First-principles data

Q: What does r²SCAN+D3(BJ) give for a two-dimensional crystal of TiZrSe4 (C2/m) (2L)?
A: The ionization potential (IP) is 5.6 eV.

Q: What does SCAN give for a (001)-oriented surface of LiO2 (lithium superoxide) (Pbca) (3.7 Å thick)?
A: The ionization potential (IP) is 6.5 eV.